Simulation summary

[ωB97M-V//r2SCAN+rVV10] solid In2O3 in Ia-3, etch reaction 1/2 In2O3(s) + 3 HCl(g) + PMe3(g) → InCl3(PMe3)(g) + 1.5 H2O(g) (remark: only r2SCAN+rVV10 has a lab check's verdict; the last uptake includes an O atom's return to its site): overall reaction energy, normalised to the number of atoms removed = -1.65 eV
[ωB97M-V/SMD//B3LYP-D4] Si-H scission by OH⁻ (aq., Si(GeH3)(OH)2-H cluster for SiGe), associative attack at 1 molar etchant, with 3 more water molecules included explicitly (remark: this method missed its lab check): effective activation Gibbs energy at 25 °C (maximum rise above the lowest preceding minimum, reactants included) = 47.6 kJ mol⁻¹, decadic logarithm of the Eyring–Polanyi rate per bond in s⁻¹ at 25 °C with etchant at 1 mol dm⁻³ = 4.5, Eyring log(k2/M⁻¹ s⁻¹) per bond at 25 °C and infinite dilution = 6.3